Calculated properties

r2SCAN+rVV10 gives CsUTe2Cl in P21/m an electron DOS effective mass of 9.0 m₀, an effective density of states in the conduction band at 300 K of 6.7e+20 per cm³, an energy of the next same-spin conduction band above the lowest conduction band of 0.00 eV, an effective mass of holes of 9.1 m₀, a hole DOS effective mass of 9.4 m₀ and a valence-band effective DOS at 300 K of 7.2e+20 per cm³.

r2SCAN meta-GGA predicts that OsZrGe in P-62m, hexagonal has a principal EFG component Vzz at the Zr site of -3.49 ×10²¹ V/m², a zirconium electric field gradient (EFG) asymmetry parameter of 0.34, a modulus of the zirconium nuclear quadrupole coupling e²Qq/h of 14.9 MHz and a highest ν_NQR(Zr) of 4.36 MHz.